Computed values

formula, symmetry, method, occupation n_5p per Te atom, Te 5p-band center vs. E_F (occupied states) [eV], occupation n_2p per O atom, O 2p-band center vs. E_F (occupied states) [eV]
CoRhTeO6, P-31c, r²SCAN+U, 1.2, -6.52, 4.9, -3.84